First-principles data

ordered SnSe0.5Te0.5 (No. 123), (100) in-plane biaxial strain of +2.25%, no out-of-plane cell relaxation; DFT (r2SCAN); average distance from each atom to its closest neighbor 3.136 Å; shortest Sn nearest-neighbour distance 3.136 Å; first-shell Sn bond distance (max.) 3.178 Å
NbPt2Se3S3, sheet; PBE+D3(BJ); average distance from each atom to its closest neighbor 2.468 Å; z_max − z_min of the atomic positions 13.29 Å; lattice constant a 3.568 Å; mean distance d_avg of the 6 nearest atoms from the Nb site 2.570 Å
AgAl (No. 156), with the lattice vectors of CoAl; DFT (PBEsol); average distance from each atom to its closest neighbor 2.491 Å; mean distance d_avg of the 12 nearest atoms from the Ag site 2.629 Å
Li2Pt7Pd7 (Cm), +1.6% biaxial strain in the (010) plane, other dimensions held; DFT (PBE); average distance from each atom to its closest neighbor 2.758 Å; shortest Li nearest-neighbour distance 2.761 Å; first-shell Li bond distance (max.) 2.855 Å
T′-CuLa2O4, +2.25% [100]/[001] shear strain; DFT (PBEsol); average distance from each atom to its closest neighbor 2.190 Å; shortest Cu nearest-neighbour distance 1.981 Å; first-shell Cu bond distance (max.) 1.981 Å
InS, two-dimensional structure, uniaxial strain of +1.5% in the sheet plane, transverse to the shortest primitive vector, no Poisson relaxation; DFT (PBE); average distance from each atom to its closest neighbor 2.556 Å; z_max − z_min of the atomic positions 5.152 Å; shortest S nearest-neighbour distance 2.556 Å; first-shell S bond distance (max.) 2.563 Å
MnNiP2S6, sheet, +2% uniaxial strain along a shortest lattice vector; DFT (PBE); average distance from each atom to its closest neighbor 2.147 Å; z_max − z_min of the atomic positions 3.165 Å; shortest Mn nearest-neighbour distance 2.594 Å; first-shell Mn bond distance (max.) 2.626 Å; in-plane transverse strain -0.558 %
ordered Cd0.5Zn0.5Te (No. 156), (0001) in-plane biaxial strain of +1.6%, no out-of-plane cell relaxation; DFT (PBEsol); average distance from each atom to its closest neighbor 2.710 Å; shortest Zn nearest-neighbour distance 2.647 Å; first-shell Zn bond distance (max.) 2.709 Å